crystal & symmetry & case & functional & DOS within ~0.2 eV of EF [states/eV per atom] \\
\hline
Au & Im-3m & (110) surface, 6.9 Å film & DFT-PBEsol & 0.300 \\